DFT results

At the MACE-MPA-0 (machine-learned potential) level, ordered K0.75Na0.25Cl (space group Cmmm) (remark: without LO-TO splitting) shows a highest zone-center phonon of 164 cm⁻¹.
According to GW (G0W0@r2SCAN), Sn3GeO8 (space group Pmmm) has a calculated band gap of 2.9 eV.